[r2SCAN+U] V3(PO4)2 [P4332]: total magnetic moment per atom = 0.0 Bohr magnetons per atom
[r²SCAN] trigonal Ti2Os3As [P-3m1, no. 164]: total magnetic moment per atom = 0.0 Bohr magnetons per atom
[r²SCAN] Sc3Hf2TiC4 [P-3m1] (remark: the magnetic order is undecided): total magnetic moment per atom = 0.0 Bohr magnetons per atom
[r²SCAN] rhombohedral Y2Te3 [R-3m, no. 166]: total magnetic moment per atom = 0.0 Bohr magnetons per atom
[r²SCAN] rhombohedral CsHf5Zr4N10 [R-3m, no. 166]: total magnetic moment per atom = 0.0 Bohr magnetons per atom
[r2SCAN+rVV10] monoclinic NaLuP2S6 [C2, no. 5]: total magnetic moment per atom = 0.0 Bohr magnetons per atom
[r²SCAN] triclinic V48Ga15BC15N [P1, no. 1]: total magnetic moment per atom = 0.0 Bohr magnetons per atom
[r2SCAN+rVV10] hexagonal BaHfTe2 [P63/mmc, no. 194] (remark: the magnetic order is undecided): total magnetic moment per atom = 0.0 Bohr magnetons per atom
[r2SCAN+rVV10] triclinic GdAg12Cd5GaSn5Te12Se12 [P1, no. 1] (remark: the magnetic order is undecided): total magnetic moment per atom = 0.1 Bohr magnetons per atom
[r²SCAN] monoclinic Y2C2Te [C2/m, no. 12]: total magnetic moment per atom = 0.0 Bohr magnetons per atom
[r2SCAN+rVV10] hexagonal TaMo4ReS12 [P-6, no. 174]: total magnetic moment per atom = 0.0 Bohr magnetons per atom
[r2SCAN+rVV10] Pb2Sc5Hf2N6 [P63/mmc]: total magnetic moment per atom = 0.0 Bohr magnetons per atom
[r²SCAN] tetragonal CaB2O4 [I422, no. 97]: total magnetic moment per atom = 0.0 Bohr magnetons per atom
[r²SCAN] tetragonal V5PtZn2 [P-4m2, no. 115] (remark: the magnetic order is undecided): total magnetic moment per atom = 0.0 Bohr magnetons per atom
[r²SCAN] La3Sc2Al3O12 [Ia-3d]: total magnetic moment per atom = 0.0 Bohr magnetons per atom
[r2SCAN+rVV10] CsSi [I41/acd]: total magnetic moment per atom = 0.0 Bohr magnetons per atom
[r²SCAN] monoclinic V3Ni9Cu3Ga [P21/m, no. 11]: total magnetic moment per atom = 0.0 Bohr magnetons per atom
[r2SCAN+U] LiCuO2 [C2/c]: total magnetic moment per atom = 0.0 Bohr magnetons per atom
[r2SCAN+rVV10] orthorhombic RbAsS6 [Pmn21, no. 31]: total magnetic moment per atom = 0.0 Bohr magnetons per atom
[r2SCANh] In2Ga13SbO24 [P1]: total magnetic moment per atom = 0.0 Bohr magnetons per atom
[r2SCAN+rVV10] monoclinic LiGdMg2(BF4)8 [C2/m, no. 12] (remark: the magnetic order is undecided): total magnetic moment per atom = 0.2 Bohr magnetons per atom
[r²SCAN] monoclinic MnFe3Pt5 [Cm, no. 8]: total magnetic moment per atom = 1.7 Bohr magnetons per atom
[r²SCAN] orthorhombic BiTaO4 [Pbcn, no. 60]: total magnetic moment per atom = 0.0 Bohr magnetons per atom
[r2SCAN+rVV10] trigonal Y2Se3 [P-3m1, no. 164]: total magnetic moment per atom = 0.0 Bohr magnetons per atom
[r²SCAN] trigonal Na3Zr6N8 [P-3m1, no. 164]: total magnetic moment per atom = 0.0 Bohr magnetons per atom
[r2SCAN+rVV10] rhombohedral NaHoGe2Te4 [R3m, no. 160] (remark: 4f moments left out): total magnetic moment per atom = 0.0 Bohr magnetons per atom
[r²SCAN] KSc8Hf4C9Cl6 [C2/m]: total magnetic moment per atom = 0.0 Bohr magnetons per atom
[r2SCAN+rVV10] Bi7MoO8(NO3)8 [Cm]: total magnetic moment per atom = 0.0 Bohr magnetons per atom
[r²SCAN] trigonal K4Pd3S2 [P-3m1, no. 164]: total magnetic moment per atom = 0.0 Bohr magnetons per atom
[r²SCAN] SrLa3Mn2Ta2O12 [P1]: total magnetic moment per atom = 0.5 Bohr magnetons per atom
[r²SCAN] tetragonal W25Mo3GeAs [P4mm, no. 99]: total magnetic moment per atom = 0.0 Bohr magnetons per atom
[r²SCAN] tetragonal TaW2ReAs [P4/nmm, no. 129]: total magnetic moment per atom = 0.0 Bohr magnetons per atom